| Formula | Theory | Remark | Energy of reaction with all species adsorbed separately [eV] |
|---|---|---|---|
| elementary step *BF → *B + *F on W(110) | rev-vdW-DF2 | not checked against measurements | 0.43 |